When Ce3Al (P63/mmc) is measured, a = 7.04 Å (Ni3Sn type, low-temperature form). Within DFT (PBEsol), hexagonal Ce3Al [P63/mmc] is found to have an a of 6.551 Å and a c lattice constant of 5.277 Å.